DFT results

At the BEEF-vdW on rev-vdW-DF2 geometries level, an ordered monolayer of the carboxylic acid C12H24O3 (R-COOH → RCOO* + ½ H2, R = 11-hydroxyundecyl) on bare Ru(0001) (5.29 molecules per nm², 1 per cell) (remark: not checked against measurements) shows a grafting energy per molecule from the vapour onto the ungrafted surface (favourable when negative) of -1.81 eV and a substrate work function before coating of 5.23 eV. At the rev-vdW-DF2 level, an ordered monolayer of the thiol C10H5F17S (R-SH → RS* + ½ H2, R = 1H,1H,2H,2H-perfluorodecyl) on bare Au(111) (2.75 molecules per nm², 1 per cell) (remark: not checked against measurements; without the metal adatoms that real thiolates bind; without the herringbone reconstruction) shows a grafting energy per molecule from the vapour onto the ungrafted surface (favourable when negative) of -1.26 eV and an energy change per unit area on reaction of the gas with the uncoated surface (negative if energy is released) of -3.5 eV/nm². At the BEEF-vdW on rev-vdW-DF2 geometries level, an ordered monolayer of the carboxylic acid C12H25NO2 (R-COOH → RCOO* + ½ H2, R = 11-aminoundecyl) on bare Cu(111) (5.21 molecules per nm², 2 per cell) (remark: not checked against measurements) shows a grafting energy per molecule from the vapour onto the ungrafted surface (favourable when negative) of -0.97 eV and a substrate work function before coating of 4.99 eV. At the BEEF-vdW on rev-vdW-DF2 geometries level, an ordered monolayer of the amine C4H11N (R-NH2 → RNH2*, R = butyl) on bare Co(0001) (5.44 molecules per nm², 2 per cell) (remark: not checked against measurements) shows a grafting energy per molecule from the vapour onto the ungrafted surface (favourable when negative) of -0.53 eV and a substrate work function before coating of 5.14 eV. According to BEEF-vdW on rev-vdW-DF2 geometries, an ordered monolayer of the thiol C18H38S (R-SH → RS* + H*, R = octadecyl, H* on a surface anion) on clean anatase TiO₂(101) surface (2.58 molecules/nm², 1 per cell) (remark: not checked against measurements; protons moved, so the layer isn't quite the equation's product) has a grafting energy per molecule from the vapour onto the ungrafted surface (favourable when negative) of -1.76 eV. According to BEEF-vdW on rev-vdW-DF2 geometries, an ordered monolayer of the sulfonic acid C12H26O3S (R-SO3H → RSO3* + ½ H2, R = dodecyl) on pristine TiN(100) (3.2 molecules/nm², 2 per cell) (remark: not checked against measurements) has a grafting energy per molecule from the vapour onto the ungrafted surface (favourable when negative) of -3.28 eV and a substrate work function before coating of 3.14 eV. At the rev-vdW-DF2 level, an ordered monolayer of the silanetriol C6H7F9O3Si (O-H* + R-Si(OH)3 → O-Si(OH)2R* + H2O, R = 1H,1H,2H,2H-perfluorohexyl) on hydroxylated α-quartz SiO₂(0001) (9.7 geminal silanols/nm²) (2.44 molecules/nm², 1 per cell) (remark: not checked against measurements; the silanes aren't cross-linked) shows a grafting energy per molecule from the vapour onto the ungrafted surface (favourable when negative) of -0.86 eV and an energy change per unit area on reaction of the gas with the uncoated surface (negative if energy is released) of -2.1 eV/nm². At the BEEF-vdW on rev-vdW-DF2 geometries level, an ordered monolayer of the alcohol C12H26O (R-OH → RO* + H*, R = dodecyl, H* on a surface anion) on WO₃(001) (monoclinic, clean surface) (1.84 molecules/nm², 1 per cell) (remark: not checked against measurements; protons moved, so the layer isn't quite the equation's product) shows a grafting energy per molecule from the vapour onto the ungrafted surface (favourable when negative) of -1.49 eV.